Simulation summary

Mg2SeS in P-4m2 by r²SCAN -> energy of formation -1.55 eV per atom